The (112̄0) surface of MgZrO₃ (magnesium zirconate) [R3̄] (10.7 Å thick layer) was studied in HSE06, where its computed minimum direct band gap equals 5.126 eV.

Within mBEEF, a neutral H interstitial defect (Hᵢ) in VKS₂O₈ [C2/m] (36-atom supercell, referenced to the pure elements) (remark: doubtful: it includes the strain energy of another functional's geometry) is found to have a defect formation energy of 0.75 eV.

Cr replacing Si (Cr_Si) in magnesium metasilicate post-perovskite [Cmcm] (doped with 25% chromium) was studied in r2SCAN, where its net magnetic moment of the simulation cell (spin only) equals 2 μB and its maximum site-projected spin moment equals 1.826 μB.

Within r2SCAN, Zn₂AuMg(100) surface [I4/mmm] (8.1 Å thick layer) (remark: doubtful) is found to have a density of states N(E) averaged over approximately EF ± 0.2 eV of 0.316 states/eV per atom.

P replacing N (P_N) (site 3 of 4) in NbSr₂N₃ [C2/c] (site fraction 1/12) was studied in DSH, where its computed largest eigenvalue gap in the neighborhood of the Fermi level equals 3.373 eV and its computed energy gap between occupied and unoccupied states equals 3.373 eV.

Within HSE06, a neutral O interstitial defect (Oᵢ) in RhMg₂ [Cmcm] (36-atom supercell) is found to have a density of states N(E) averaged over approximately EF ± 0.4 eV of 0.233 states/eV per atom.

Within r2SCAN, CaGe₄O₉ [C2] is found to have a mean atomic volume of 12.2 Å³/atom.

A neutral Sb vacancy defect (Vac_Sb) in Ga₆P₅Sb [P3m1] (48-atom supercell) was studied in HSE06 (remark: doubtful: the moment doesn't fit the electron count, so bands are partly filled on this k-mesh), where its net magnetic moment of the simulation cell (spin only) equals 0.500 μB and its maximum site-projected spin moment equals 0.115 μB.

GaIn₃Se₄ [R3m] was studied in DD-r2SCANH, where its computed largest eigenvalue gap in the neighborhood of the Fermi level equals 1.397 eV and its computed energy gap between occupied and unoccupied states equals 1.397 eV.

Bi replacing Sn (Bi_Sn) (site 2 of 4) in Sn₄TaS₆Se₄ [P3m1] (site fraction 1/12) was studied in r2SCAN-L (remark: doubtful: it includes the strain energy of another functional's geometry), where its ΔE_sub equals 1.20 eV.

AuLuSi(112̄0) surface [P6̄m2] (6.4 Å thick layer) was studied in r2SCAN (remark: doubtful), where its work function Φ equals 4.25 eV.

AlAuHf(112̄0) surface [P6̄m2] (11.0 Å thick layer) was studied in MS1, where its work function Φ equals 4.49 eV.